DFT results

Task: estimate the harmonic transition-state theory on rev-vdW-DF2 result for the elementary step HCHO* → HCO* + H* on CH2CHCH2-covered Ru(0001) with 2.9 preadsorbed CH2CHCH2 per nm² (slab area 1.02 × 10⁻¹⁴ cm² per cell) (remark: this method missed its lab check on clean surfaces' barriers; any barrier to entering the layer is left out).
Answer: log10 of the reaction probability per collision from the gas (300 °C, if the layer doesn't block it) 0.0

Task: estimate the harmonic transition-state theory on rev-vdW-DF2 result for the elementary step HCHO* → HCO* + H* on EtCp-covered Ir(111) (1.9 EtCp nm⁻²) (slab area 1.61 × 10⁻¹⁴ cm² per cell) (remark: this method missed its lab check on clean surfaces' barriers; any barrier to entering the layer is left out; the saddle is mainly another motion than the bond's breaking).
Answer: log10 of the reaction probability per collision from the gas (300 °C, if the layer doesn't block it) 0.0

Q: What does harmonic transition-state theory on RPBE//rev-vdW-DF2 give for the surface reaction MoO2Br2_ads → MoOBr2_ads + O_ads on Mo(321) with 10.8 × 10¹⁴ cm⁻² of preadsorbed H (slab area 1.11 × 10⁻¹⁴ cm² per cell) (remark: may be too fast, as any rise to the separated fragments isn't counted; further bonds break past the saddle)?
A: The log10 of the reaction probability per collision from the gas (300 °C, if the layer doesn't block it) is 0.0.